Calculations on a neutral O atom on As's site in clean GaAs(001)-β2(2×4) (2.55 nm² cell) with r²SCAN+rVV10 (remark: includes a rearrangement of the surface) yield an average bond length between O in the outermost atomic layer and its host neighbors of 1.97 Å.